With DD-PBE0 on HSE06 geometries, we obtain for N on O's site next to a vacancy of Al in θ-Al2O3 in C2/m (charge -1, spin 1/2, on the Al site with 4 O at a mean 1.77 Å and the O site with 3 Al at a mean 1.79 Å, about C1 symmetry, nucleus: O with 1 N at 1.35 Å and 1 Al at 1.95 Å, 1.35 Å from the atom with the most spin) (remark: this charge is never the stable one) a ¹⁷O Fermi contact term of -41.1 MHz, a ¹⁷O anisotropic HFCC A_aniso (A∥ = A_iso + 2A_aniso) of -54.5 MHz, a ¹⁷O nuclear quadrupole coupling e²Qq/h of -12.4 MHz and an atomic spin population (Voronoi partitioning) of 0.302 electrons.